DFT results

Q: What does B3LYP give for a substitutional nitrogen impurity at the oxygen site in rhombohedral LaBa2SbO6 (space group No. 148) (1 out of 24)?
A: The calculated occupied-unoccupied gap is 2.687 eV, the total magnetic moment per cell is 1 μB and the maximum local spin moment is 0.568 μB.

Q: What does PBEsol give for rhombohedral CrTiC2 (space group No. 166) (remark: without LO-TO splitting)?
A: The maximum zone-center phonon frequency (no LO-TO splitting) is 735 cm-1.